formula; system; functional; remark; log10 of the ratio of the uptake rate on bare Ge to that on SiO2 at 400 °C
bare Ge(100) in the p(2×2) buckled-dimer reconstruction relative to OH-terminated amorphous SiO2 (4.1 groups/nm²); initial uptake of SiHCl3 with no inhibitor, precursor at 10 Pa; transition-state theory on r2SCAN+rVV10 (no better than guessing on published processes); "this method missed its lab check on sticking probabilities; first steps on ideal surfaces, not a film's selectivity; one patch of a glass that a learned potential made; the slab has a lower form; this approach missed its lab check on selectivity"; 2.5